DFT results

Formula & Space group & Case & Functional & Remark & Result \\
\hline
In$_{3}$BN$_{2}$As$_{2}$ & No. 8 & - & DFT-r2SCAN & - & DOS near E$_{F}$ (about ±0.2 eV) 0.089 states/eV per atom \\
WZn & No. 11 & - & r2SCAN+rVV10 & - & DOS near E$_{F}$ (about ±0.2 eV) 0.297 states/eV per atom \\
ErFe2Si2 & I4/mmm & - & DFT-PBEsol & doubtful: the run may have ended in a false, metastable or unconverged electronic or spin state & DOS near E$_{F}$ (about ±0.2 eV) 2.353 states/eV per atom; spin polarisation of the electronic states near the Fermi level -74.06 %; largest on-site spin moment 2.613 Bohr magnetons \\
Mg$_{4}$Rh$_{2}$SnGe & No. 187 & - & HSE12 & - & DOS near E$_{F}$ (about ±0.2 eV) 0.245 states/eV per atom \\
SrRuP & No. 129 & -0.8% biaxial strain in the (001) plane & LDA+SOC & - & DOS near E$_{F}$ (about ±0.2 eV) 0.543 states/eV per atom \\
Mo$_{2}$TiSi$_{3}$ & No. 38 & -1.5% uniaxial strain along [010] & r2SCAN+SOC & - & DOS near E$_{F}$ (about ±0.2 eV) 0.135 states/eV per atom \\
YPt$_{3}$P & No. 99 & -2% biaxial strain in the (001) plane & DFT-HSE06 & - & DOS near E$_{F}$ (about ±0.2 eV) 0.291 states/eV per atom; E$_{strained}$ − E$_{unstrained}$ 13.91 meV/atom; average of the two in-plane principal stresses (tension taken as positive) -6.484 GPa \\
Mn$_{3}$Ga$_{2}$Al & No. 65 & - & PBEsol+SOC & - & DOS near E$_{F}$ (about ±0.2 eV) 0.523 states/eV per atom; largest on-site spin moment 2.557 Bohr magnetons; max. abs. orbital moment on a single atom 0.023 Bohr magnetons \\